Simulation summary

O-site N dopant in amorphous InGaZnO (In/Ga/Zn = 3/1/2), mean over sites, Fermi level at the conduction band minimum, against ½N₂ and ½O₂ by HISS (remark: a learned potential made the glass; not checked against measurements, and a related check on crystals missed; a single hole may be bound too weakly) => charged-state formation energy (q = 0) 4.78 eV
rupture of the B–O bond of B(OH)₂-OSi(OH)₃ (a molecular model of borosilicate glass) by the H₂F₃⁻ anion in water, microsolvated by 3 extra waters, 1 mol/L etchant, associative route by ωB97M-V/C-PCM//B3LYP-D4 (remark: this method missed its lab check) => G(reactant complex) − G(separated reactants) at 25 °C 11.7 kJ mol⁻¹, first transition-state free energy with respect to infinitely separated reactants (boron–fluorine bond formation and hydrogen transfer, 25 °C) 41.0 kJ mol⁻¹, relative free energy ΔG of the adduct IM1 at 25 °C (separated reactants taken as zero) 16.1 kJ mol⁻¹, ΔG(separated reactants → adduct Int2) at 25 °C 25.6 kJ mol⁻¹, G(TS3, B-O breaking) − ΣG(isolated reactants) at 25 °C 29.0 kJ mol⁻¹, ΔGPC relative to isolated reactants (T = 25 °C) -1.9 kJ mol⁻¹
3C-SiC [F-43m], O on C's site next to interstitial H, in its lowest form at each charge by DD-r2SCAN (remark: not checked against measurements) => relaxation volume in charge state +1 with the Fermi level at the valence band maximum 3.7 Å³, ΔV_rel (q = +1, EF = EC) 3.4 Å³, (dE_f/dε_∥)_min over orientations, (001) biaxial strain, tension positive, q = +1, EF = E_VBM -140 meV/%, maximum dE_f/dε over defect orientations for biaxial tensile strain in the (001) plane, q = +1, EF at the VBM 63 meV/%, strain derivative of the defect formation energy for uniaxial stress along [110] (tensile strain positive), charge state +1, EF at the VBM, minimum over defect orientations -74 meV/%, formation energy change per unit tensile strain under [110] uniaxial stress, highest value over orientations, q = +1, EF at the valence band maximum 35 meV/%
Nb [Im-3m], Be on Nb's site by DFT-r2SCAN => ΔV_rel, 216-site supercell -7.5 Å³, separation between the defect atom and its nearest Nb neighbour 2.81 Å, Bader charge of the Be defect atom -0.12 e
the reaction Co(CH3CH(CH3)NCHCHNC(CH3)CH3)* → Co* + CH3CH(CH3)NCHCHNC(CH3)CH3* on Al/Co-terminated CoAl(110) by harmonic transition-state theory on r2SCAN+rVV10//rev-vdW-DF2 (remark: the same calculation in rev-vdW-DF2 missed its lab check on barriers; the energy of spin polarization is rev-vdW-DF2's; the program warned about an electronic state; the saddle has no imaginary mode on a rigid slab; may be too high, as its change with spin is borrowed; the slab's lower magnetic state isn't used) => common logarithm of the rate constant of the back reaction in s⁻¹ per site, at 300 °C and unit coverages 2.2
surface reaction TaHF₄* + H* → TaF₄* + H₂* on the Al-terminated Al₃Ta(110) surface by optB88-vdW//rev-vdW-DF2 (remark: the same calculation in rev-vdW-DF2 missed its lab check) => reaction barrier referenced to the separately adsorbed reactants 0.69 eV
atomic O adsorbed on bare C54-TiSi2(001), coverage of 0.64 nm⁻² by RPA@PBEsol//r2SCAN+rVV10 (remark: not checked against measurements; the thin slab distorts; the surface is metastable, as it has a lower form) => adsorption energy (negative if bound) -6.30 eV
a-Al₂O₃ with an OH site density of 7.2 sites/nm², MoO2Cl2 adsorbed on a full inhibitor layer of acetylacetone (enol) (bound by Hacac + OH* → C5H7O2* + H2O; 3.6 per nm²), less one molecule per cell,, 1.11 nm² supercell by r2SCAN+rVV10 (remark: it binds more strongly between the inhibitors; one patch of a glass that a learned potential made; the slab has a lower form) => shortest adsorbate–surface O–H distance (O of the adsorbate, H of the surface) 2.24 Å, Δz of the precursor's Mo from the undisturbed layer's top heavy atom, positive above it 0.5 Å, Bader charge of the adsorbate -0.01 e
CCHCCHC/Ni(111) adsorption system by RPBE//rev-vdW-DF2 (remark: the same calculation in rev-vdW-DF2 missed its lab check) => E_f (vs. CH₄(g), H₂(g)) 8.17 eV
zinc-blende-type Al₀.₈₃Sc₀.₁₇N alloyed with Lu at a cation fraction of 4.17%, zero pressure, one Al₃₈Sc₈Lu₂N₄₈ SQS by r2SCAN+rVV10 => effective CN of N 3.9, average bond length of N 1.928 Å
amorphous In-Ga-Zn-O (In:Ga:Zn = 1:2:1), O atom (neighbours Ga at 1.88 Å (which has 4 O), Ga at 1.92 Å (5 O), Ga at 1.93 Å (4 O), Zn at 2.30 Å (5 O); 2.41 Å from the defect) at interstitial H (charge -1; as H on metal; nearest metals Ga at 1.7 Å, Zn at 1.7 Å, Ga at 2.5 Å, Zn at 2.7 Å and Ga at 3.0 Å) by LAK ΔSCF on r2SCAN geometries (remark: not checked against measurements; a learned potential made the glass; usually not the lowest form at this charge; includes a lasting rearrangement of the glass; without the cell's charged background, about 0.2 eV higher per unit of positive charge) => O 1s BE shift vs. mean O BE of the defect-free film 0.23 eV
CHC on Co(0001), surface cell area 0.85 nm² by rev-vdW-DF2 => work function of the adsorbate-covered surface at 8.2 per nm² 3.94 eV, average Bader charge per adsorbate at a coverage of 8.2 nm⁻² -0.66 e
amorphous In-Ga mixed oxide with a molar In-to-Ga ratio of 2:1, Ga atom (bonded to 4 O; 3.05 Å from the defect) at an O vacancy holding one H (charge +1; as H on metal; the missing O was bonded to 1 In and 2 Ga; nearest metals Ga at 2.1 Å, Ga at 2.5 Å, In at 3.1 Å, Ga at 3.2 Å and Ga at 3.6 Å) by LAK on r2SCAN geometries (remark: such values missed their lab check; a learned potential made the glass) => ⁷¹Ga QCC (C_Q) -7.6 MHz
a regular Si-Si bond with added N near the interface of nitrided SiO2 on Si(001), 1.2 Å into the Si from interface 1 by DFT-r2SCAN (remark: one site in one model; shallow levels aren't counted) => thermodynamically stable charge state with the Fermi level at the Si valence band maximum 0.00 e, q at EF = E_CBM of Si -1 e
bare TiN(100), C atom (bonded to H, 2 C and Ru; one of 4 alike) of intact adsorbed tricarbonyl(1,3-cyclohexadiene)ruthenium, coverage 0.86 per nm² by r2SCAN on r2SCAN+rVV10 geometries => ground-state Bader charge of C -0.10 e, spread of the C 1s initial-state shifts across like atoms (highest minus lowest) 0.75 eV
CCHCHCHC* + O* → CCHCHCC* + OH* on Rh(211) by RPBE//rev-vdW-DF2 (remark: not checked against measurements) => reaction energy at infinite separation of the adsorbed species 0.37 eV
Mg₃Sn [P6₃/mmc], at the r2SCAN equilibrium geometry by r2SCAN + spin-orbit coupling => ⟨vF⟩ 8.89 ×10⁵ m/s
amorphous In-Ga mixed oxide with a molar In-to-Ga ratio of 1:1, In atom (bonded to 5 O; to 6 O without the defect; 2.72 Å from the defect) at interstitial H (charge +1; as a hydroxyl; nearest metals In at 2.7 Å, In at 2.7 Å, In at 2.7 Å, Ga at 3.0 Å and In at 3.3 Å) by DFT-r2SCAN (remark: not checked against measurements; a learned potential made the glass; without the cell's charged background, about 0.2 eV higher per unit of positive charge; with the core hole its sign may differ) => initial-state In 1s core-level binding energy shift relative to the In average in the defect-free film 0.39 eV, change in the atom's initial-state In 1s binding energy on introducing the defect 0.13 eV
Al_In + H near the interface of amorphous Al₂O₃ on amorphous In₃GaZn₂O₈, at a depth of 2.3 Å in amorphous In₃GaZn₂O₈ from interface 1 by TASK (remark: one site in one model; shallow levels aren't counted) => q for E_VBM ≤ EF ≤ E_CBM in a-In₃GaZn₂O₈ 1 e
one In atom on free-standing pristine monolayer 1H-MoS2 by r2SCAN+rVV10 (remark: this method missed its lab check) => Eb at the lowest-energy site, relative to the free atom (positive = bound) 1.40 eV, transition-state energy for penetration relative to the free atom 5.47 eV, E_f at the lowest-energy site (μ_In = bulk In) 1.24 eV, transition-state energy for passing through the sheet, relative to bulk In 8.12 eV
gas-phase reaction GeMe3(tBu) → GeHMe3 + Me2C=CH2 by ωB97M(2)//PBE0-D3(BJ) (remark: not checked against measurements) => single-step enthalpy barrier at 298 K 406.7 kJ mol⁻¹
Ru [P6₃/mmc], unsupported (0001) film with a thickness of 2.99 nm, made, slab of 14 atomic layers, ordered O adlayer (7.9 atoms/nm²) on the top surface, 300 K, transport along [112̄0] by DFT-r2SCAN (remark: not checked against measurements; a slightly lower magnetic state may exist) => G_ball/W 49.5 G₀/nm, ballistic conductance normalised to cross-sectional area 1.29 ×10¹⁵ S/m², per-area ballistic conductance ratio (G/A)/(G/A)_bulk 0.881, conductivity ratio σ/σ_bulk assuming equal, constant relaxation times 0.682, ballistic conductance ratio G/G_clean (same crystallographic direction) 0.854
bare (110)-oriented molybdenum surface, Cl atom (bonded to Ti, and to 3 Mo of the surface; one of 2 alike) of intact adsorbed TiCl4, surface coverage 0.89 nm⁻² by r2SCAN on r2SCAN+rVV10 geometries (remark: partly dissociated, with a bond stretched by over 18%; at best metastable, as a reacted form is lower) => ground-state Bader charge of Cl -0.69 e, Bader charge on Cl in the core-hole state, including the charge of the hole -0.13 e, increase in the adsorbate's Bader electron population with the core hole (an overestimate of the charge transfer) 0.57
a bilayer of α-In2Se3 (fourfold side up) on α-In2Se3 (fourfold side down) with its upper layer shifted 1/6 of the cell's long diagonal from AbBcA AcBbA stacking, at +1% biaxial strain, sites lettered from the bottom, anions in capitals, AbBcA BaCcB is at 1/3 by r2SCAN+rVV10 (remark: not checked against measurements) => energy measured from that of the AbBcA BaCcB stacking sequence 61.79 meV per unit cell, van der Waals gap (distance between facing atomic planes) 3.391 Å, out-of-plane potential difference (top minus bottom, in vacuum) 15.6 mV